Computed values

Within LDA, PbHg$_3$Te$_4$ [No. 215] is found to have a ΔH$_f$ of -0.08 eV/atom.
Within SG4, Ag$_2$In$_2$S$_3$Te [No. 5] is found to have a bulk modulus B of 55 GPa.
Within r²SCAN+rVV10, Pt$_5$Se$_6$Te$_4$ [No. 164] is found to have a D(E) averaged from about 0.4 eV below to about 0.4 eV above E$_F$ of 0.337 states/eV per atom, a Hill shear modulus of 31.95 GPa, a Hill-averaged Young's modulus of 79.44 GPa, an elastic stiffness c11 of 174.9 GPa, an elastic stiffness c12 of 58.90 GPa and an elastic stiffness c13 of 36.40 GPa.
Pb$_3$HgTe$_4$ [No. 123] was studied in PET-OMAD-S (machine-learned potential), where its ΔH$_f$ equals -0.27 eV/atom.